Computed values

VMoPt₄ in P4/mmm, tetragonal; DFT (r2SCAN); calculated energy gap including spin-orbit interaction: 0.00 eV